First-principles data

Calculations on gaseous WCl(NH2) (name: amidochlorotungsten) with CCSD(T)//ωB97X-D3(BJ) (remark: not checked against measurements) yield a vertical detachment energy of the anion of 1.37 eV.
Calculations on the surface reaction HCOOH_ads → CHOH_ads + O_ads on single-crystal Ni(111) with RPBE//rev-vdW-DF2 yield an energy barrier for the surface reaction from the adsorbed initial state of 1.40 eV and an E_TS relative to the gas-phase reactant of 1.34 eV.
Calculations on dissociative electron capture by AsH2(SiH3) in the gas phase giving AsH2 + SiH3⁻ with B2GP-PLYP-D3(BJ)//ωB97X-D3(BJ) (remark: not checked against measurements) yield a thermodynamic energy threshold E_thr at 0 K of 1.48 eV.
Calculations on the (H_i + Vac_C) complex in 4H-SiC (lowest formation energy configuration for each q) with DFT (r2SCAN) (remark: not checked against measurements) yield a V_rel (q = 0) of 1.6 Å³, a slope of the defect formation energy versus biaxial strain in the (001) plane (tensile positive) for charge state 0 of 48 meV/%, a rate of change of the formation energy with uniaxial-stress tensile strain along [100], q = 0, lowest value over orientations of -42 meV/% and a strain derivative of the defect formation energy for uniaxial stress along [100] (tensile strain positive), charge state 0, maximum over defect orientations of 141 meV/%.
With ωB97M-V//ωB97X-D3(BJ), we obtain for gaseous SbEt2 (name: diethylantimony) a contribution of antimony 5p atomic orbitals to the molecular orbital holding the excess electron in the relaxed anion of 94 % and a r_rms (added-electron orbital, anion at its optimized geometry) of 2.0 Å.
With harmonic transition-state theory on RPBE//rev-vdW-DF2, we obtain for the cleavage of surface-bound BN into adsorbed B and N atoms on the Ru/Si-terminated (110) facet of RuSi (isostructural with CsCl) (remark: the surface itself rearranges; only an estimate, as no saddle converged) a log10 k_f(200 °C) in s⁻¹ of -3.5, a log10 k_f(300 °C) in s⁻¹ of -0.7, a log10 k_f(400 °C) in s⁻¹ of 1.3 and a 300 °C reverse rate constant per site at unit coverages, log10(k/s⁻¹) of 8.9.
Calculations on the recoil ejection of Cl from the surface of initially bare Si(100), with buckled dimers (p(2×2)), then modified (added HCl: 1.7 per nm²) (kick along the outward normal to the Cl atom, which has 1 Cl-Si bond to the surface and is outermost, 1.18 nm² cell at 0 K) with HSE06 on r2SCAN geometries (remark: the same calculation in r2SCAN missed its lab check on differences between elements' cohesive energies) yield an energy required to fully detach neutral Cl without re-optimisation of any atomic positions of 4.13 eV.
Calculations on the gas-phase reaction WCl5 + HOSiH2OSiH2OH → W(OSiH2OSiH2OH)Cl4 + HCl (second reactant: a molecular model of a pair of neighbouring silanols; surface modeled: silica) with PBE0-D3(BJ)//ωB97X-D3(BJ) (remark: not checked against measurements; a proton relay through the neighboring OH wasn't searched, and can be far lower; strong spin-orbit coupling is left out) yield an enthalpy barrier at 298 K with respect to the free reactants on the doublet potential energy surface of -23.7 kJ mol⁻¹.